Simulation summary

Crystal	Space group	Case	Method	Remark	Formation energy [eV]
rhombohedral AgScS2 (silver scandium sulfide)	R3m	neutral point defect V_{S} (4-fold site), 28-atom supercell, elemental reference states	MS2	doubtful: it includes the strain energy of another functional's geometry	3.11